DFT results

r²SCAN+rVV10 run on CaIn2Bi (P4/mmm) finished: magnetic moment per atom = 0.00 μB per atom
DFT (r2SCAN) run on FeInN₂ (Pna2₁, no. 33) finished: m_h* along the heaviest direction = 1.97 m_0, energy separation between the highest and second-highest valence bands at the VBM k-point = 0.49 eV, closest approach in energy of the next band to the lowest conduction band in the vicinity of the CBM = 0.62 eV, smallest separation ΔE_min to the next band for near-edge hole states = 0.33 eV, abs(E_c↑ − E_c↓) = 0.00 eV, energy separation between the VBM and the opposite-spin valence band edge = 0.00 eV